Computed values

## orthorhombic iridium hexafluoride
optB88-vdW//rev-vdW-DF2 results
remark: open d shells are described poorly without a U; only collinear orders in a small cell were searched
total magnetization per formula unit: 0.00 μB
maximum atomic magnetic moment μ<sub>max</sub>: 1.63 μB

## Ru(0001), with a quarter layer of O in hcp hollows (2×2), C atom (bonded to 3 H and Si; one of 3 alike) of intact adsorbed SiMe3F, coverage 0.99 per nm²
r2SCAN ΔSCF on r2SCAN+rVV10 geometries results
remark: its lab check passed, but had no case like this; the hole is probably overscreened in this small cell
binding energy E<sub>b</sub> of the carbon 1s level with respect to the Fermi energy after calibration to one experimental line: 284.36 eV

## elementary step Rh(C<sub>2</sub>H<sub>5</sub>)F<sub>5</sub>* + H* → RhF<sub>5</sub>* + C<sub>2</sub>H<sub>6</sub>* on Rh(111)
optB88-vdW//rev-vdW-DF2 results
remark: the same calculation in rev-vdW-DF2 missed its lab check; only an estimate, as no saddle converged
activation barrier with respect to the separately adsorbed reactants: 1.48 eV

## bare Mo(110), reaction [C5H13O2Si]* + Mo(PhEt)2 → [C5H13O2Si]Mo(PhEt)* + PhEt (Mo(PhEt)2 = bis(ethylbenzene)molybdenum) at a full inhibitor layer of trimethoxy(propyl)silane (bound by Si(nPr)(OMe)3 → SiC5H13O2* + CH2O* + ½ H2; 2.0 per nm²), 1.54 nm² cell
optB88-vdW//r2SCAN+rVV10 results
remark: not checked against measurements; from a constrained structure, not a true saddle
saddle-point energy relative to the isolated reactants: 0.75 eV
reaction barrier from the adsorbed state: 1.85 eV